compound, space group, system, theory, harmonic mean of the directional hole effective masses [m_0]
Mg3Sn2ZnO6, P4mm, at a pressure of 6 GPa, r²SCAN, 1.648